Simulation summary

ordered Sn₀.₅Si₀.₂₅Ge₀.₂₅SSe (P1) by HSE06+D3 → ΔH_mix relative to SnGeS₂Se₂ (Cm) and SnSiS₂Se₂ (Cm) 0.048 meV atom⁻¹